Calculated properties

We ran r²SCAN molecular dynamics on the recoil ejection of Al from the surface of bare α-Al2O3(0001) (kick along the outward normal to the Al atom, which has 3 Al-O bonds to the surface and is outermost, 1.37 nm² cell at 0 K, one trajectory after a recoil of 16.96 eV) and found that its magnetic moment within the Al's atomic spheres (at 51.98 fs) is 0.00 μB and its magnetic moment within the Al's atomic spheres (at 63.35 fs) is 0.01 μB.